First-principles data

According to PBEsol on HSE06 geometries, interstitial Mo in wurtzite GaN (space group P63mc) (charge +2, spin 1, about Cs symmetry, nucleus: Ga with 4 N at 1.93 to 1.96 Å, 3.88 Å from the atom with the most spin) has an e²qQ/h for ⁶⁹Ga of 5.13 MHz and a spin density integrated over the atom's Voronoi cell of 0.017 electrons.